Simulation summary

| formula | case | method | remark | result |
|---|---|---|---|---|
| shorted FeCAP made of (111)-oriented Pca21 HfO2 and Ru(0001) electrodes | 6 cation planes thick, hcp Ru strained to fit the film, abrupt single-domain model, polarization counted from cubic fluorite, with 1/2 O removed and 1/2 N added for each outermost cation at its top interface, polarized away from the top interface | TASK on r²SCAN+rVV10 geometries | not checked against measurements | normal component of the electric field within the film (negative if directed against the polarisation) 2.4 MV/cm |
| antiferrodistortive strontium titanium trioxide | Na–Na defect pair (Na_Sr–Na_Sr), charge -1, spin 1/2, about C1 symmetry, nucleus: Na with 11 O at 2.60 to 2.97 Å, part of the defect, 6.19 Å from the atom with the most spin | PBEsol on HSE06 geometries | this charge is never the stable one; some of the distortion may be the host's own | e²qQ/h for ²³Na 0.41 MHz; local spin population from Voronoi analysis 0.000 electrons |
| tetragonal rutile tin(IV) oxide | In–In defect pair (In_Sn–In_Sn), charge 0, spin 1, about Cs symmetry, nucleus: In with 6 O at 2.07 to 2.23 Å, part of the defect, 2.23 Å from the atom with the most spin | DD-PBE0 on HSE06 geometries | - | ¹¹⁵In nuclear quadrupole coupling constant -121 MHz; local spin population from Voronoi analysis -0.004 electrons |
| Ru(CH3CH(CH2)CH3)Cl3* → RuCl3* + CH3CH(CH2)CH3* on the Al/Ru-terminated RuAl(110) surface | - | r²SCAN+rVV10//rev-vdW-DF2 | the same calculation in rev-vdW-DF2 missed its lab check; the slab's lower magnetic state isn't used | reaction barrier measured from the adsorbed reactant 0.81 eV |